First-principles data

Q: What does rVV10 give for a 2D sheet of CdI2-type VBr₂ (1L) (remark: not the ground state)?
A: The ionization energy is 4.75 eV.

Q: What does DFT-r2SCAN give for Hf substituting for In (site 2 of 2) in In2Ga5P7 (space group Cm) (1 in 4)?
A: The lattice constant a is 13.09 Å, the lattice constant b is 3.937 Å, the lattice constant c is 11.87 Å, the mean distance from the doped site to its 4 nearest neighbours is 2.502 Å and the change in volume per atom is 0.085 %.

Task: estimate the optB88-vdW result for the (11-20) surface of In3Al2N2P3 (space group R3m) (7.6 Å film) (remark: doubtful: it includes the strain energy of another functional's geometry).
Answer: surface energy 0.92 J/m²

Task: estimate the DFT-r2SCAN result for monoclinic In₄Al₃P₂As₅ (space group Cm, No. 8).
Answer: lattice constant a 7.176 Å, lattice constant b 4.143 Å and lattice constant c 23.88 Å